Computed values

| formula | space group | system | functional | remark | result |
|---|---|---|---|---|---|
| cubic CsHgCl₃ | - | [110] axis strained uniaxially by +1.5% | MACE-MPA-0 (machine-learned potential) | - | E(ε) − E(0) 0.638 meV per atom; uniaxial tensile stress (negative in compression) 0.430 GPa |
| TaNbCo6 | P-6m2 | +2.4% uniaxial strain along [0001] | PET-OMat-S (machine-learned potential) | - | E(ε) − E(0) 6.779 meV per atom; uniaxial tensile stress (negative in compression) 7.393 GPa |
| Li₇Mn₄CoO₁₂ | C2 | (001) biaxial strain, ε = +1% | PET-OMat-S (machine-learned potential) | not the ground state | E(ε) − E(0) 1.692 meV per atom; ⟨σ∥⟩ (tension positive) 3.021 GPa |
| AgBP₂S₆ | - | 2D form, +0.75% in-plane biaxial strain | PBEsol+D3 | doubtful: it relaxed to a cell whose proportions differ from the given one's by over 8% | E(ε) − E(0) 0.882 meV per atom; average in-plane stress σ2D (+ tensile, − compressive) 0.598 N/m |
| stannite copper zinc tin sulphide | - | [001] axis strained uniaxially by +1.6% | MACE-MPA-0+D3(BJ) (machine-learned potential) | - | E(ε) − E(0) 0.622 meV per atom; uniaxial tensile stress (negative in compression) 0.635 GPa |
| hexagonal lanthanum oxysulphide | - | [0001] axis strained uniaxially by -1.2% | MACE-MPA-0 (machine-learned potential) | - | E(ε) − E(0) 1.104 meV per atom; uniaxial tensile stress (negative in compression) -1.468 GPa |
| GeSiO4 | P321 | +1% biaxial strain in the (0001) plane | rigid-ion Morse (force field) | - | E(ε) − E(0) 1.592 meV per atom; ⟨σ∥⟩ (tension positive) 1.325 GPa |
| NaInS₂ | R3̄m | (0001) biaxial strain, ε∥ = +2.4%, ε⊥ = 0 | PET-OMat-S+D3(BJ) (machine-learned potential) | - | E(ε) − E(0) 10.11 meV per atom; ⟨σ∥⟩ (tension positive) 3.120 GPa |